## dititanium nitride in P42/mnm, No. 136, interstitial P (P_i), P takes a site of N and pushes that atom out, under 1 bar each of PH3 and H2, if no compound forms
PBEsol on rescaled r2SCAN geometries results
remark: not checked against measurements; the lowest interstitial has a host atom off its site, which may take a high barrier to reach; in the undisturbed crystal it would dissolve less, bind to vacancies more strongly and perhaps move faster; beyond the dilute limit, so only a formal value
log10 of the solubility in P atoms per host atom (800 °C): -1.6

## cobalt in P63/mmc, No. 194, vacancy-trapped phosphorus, ferromagnetic, vacancies in equilibrium, under 1 bar of P2, if no compound forms
RPBE results
remark: not checked against measurements; beyond the dilute limit, so only a formal value
log10 of the solubility in P atoms per host atom (100 °C): 11.6
log10 of the solubility in P atoms per host atom (400 °C): 4.7
log10 of the solubility in P atoms per host atom (800 °C): 1.5

## CoSi2 in Fm-3m, interstitial P, P takes a site of Co and pushes that atom out, under 1 bar of P2, if no compound forms
r2SCAN+rVV10 on rescaled r2SCAN geometries results
remark: not checked against measurements
log10 of the solubility in P atoms per host atom (100 °C): -4.9
log10 of the solubility in P atoms per host atom (400 °C): -4.6
log10 of the solubility in P atoms per host atom (800 °C): -4.5